{"formula": "OH-terminated amorphous InGaZnO4 (6.9 OH nm⁻²)", "case": "F atom (in F6Mo; bonded to Mo, and to In of the surface; one of 2 alike) of reacted MoF6 (turned into F6MoO (with O from the slab, on In and Zn)), surface concentration Γ = 0.86 nm⁻²", "xc": "r2SCAN ΔSCF on r2SCAN+rVV10 geometries", "remark": "not checked against measurements; one small patch, and a learned potential made the glass; the surface is metastable, as it has a lower form; other products may be lower", "F 1s core-level shift with respect to Mo-bound F in gaseous MoF6 [eV]": -3.45, "initial-state component of the F 1s binding energy shift with respect to F bound to Mo in gaseous MoF6 [eV]": -2.37, "screening contribution to the F 1s binding energy shift with respect to F bound to Mo in gaseous MoF6 [eV]": -1.08}
{"formula": "alpha-quartz SiO2", "sg": "P3221", "case": "vacancy of O next to a vacancy of Si, charge +1, spin 1/2, about C1 symmetry, nucleus: Si with 4 O at 1.58 to 1.89 Å, 2.84 Å from the atom with the most spin", "xc": "PBEsol on HSE06 geometries", "remark": "this charge is never the stable one; the isotropic part lacks core polarization", "²⁹Si Fermi contact term [MHz]": 10.2, "anisotropic HF interaction constant b for ²⁹Si (defined by A∥ = a + 2b) [MHz]": -1.11}
{"formula": "*MoO2(C2H5)Cl + *H → *MoO2Cl + *C2H6 on Mo(110)", "xc": "rev-vdW-DF2", "remark": "this method puts whole depositions too far uphill", "reaction energy with each species adsorbed separately [eV]": 0.41}
{"formula": "diamond cubic Si", "sg": "Fd-3m", "case": "Al on Si's site next to interstitial Fe, charge 0, spin 3/2, about Cs symmetry, nucleus: Si with 4 Si at 2.32 to 2.39 Å and 1 Fe at 2.50 Å, 2.5 Å from the atom with the most spin", "xc": "r2SCAN on HSE06 geometries", "remark": "the isotropic part lacks core polarization", "²⁹Si Fermi contact term [MHz]": 3.36, "anisotropic HF interaction constant b for ²⁹Si (defined by A∥ = a + 2b) [MHz]": 1.02}
{"formula": "HCO adsorbed on the Ru(0001) surface with 1.3 preadsorbed EtCp ligands per nm²", "case": "slab area 1.59 × 10⁻¹⁴ cm² per cell", "xc": "rev-vdW-DF2", "remark": "this method missed its lab check on clean surfaces; an adsorbed state may be short-lived", "ΔE_form with CH4, H2O and H2 gases as the energy reference [eV]": 1.05}
{"formula": "clean (-111) face of HfO2 in the monoclinic phase", "case": "Si atom (in C3H10NSi; bonded to N and 3 C) of reacted SiMe3(NHSiMe3) (split into C3H9Si (on O) and C3H10NSi (on Hf)), surface concentration Γ = 0.76 nm⁻²", "xc": "r2SCAN on r2SCAN+rVV10 geometries", "remark": "other products may be lower", "ground-state Bader charge of Si [e]": 2.87, "Bader charge of Si with the core hole (hole charge included) [e]": 2.21, "adsorbate's uptake of Bader electrons in response to core ionisation (overstates the charge transfer)": 0.18}